When a Si dangling bond (backed by two O and one Si) with added S near the interface of SiO2 on Si(001) (model 2) (0.9 Å into the amorphous SiO2 from interface 1) is calculated with TASK (remark: one site in one model; one charge is only metastable; a lower structure may be missing; the passivant also bonds to other atoms; includes a wider rearrangement of the stack; its rebonding leaves an atom further out short of a bond; the same calculation in HSE06 missed its lab check), the thermodynamic transition level ε(+1/0) relative to the Si valence band maximum is -2.19 eV.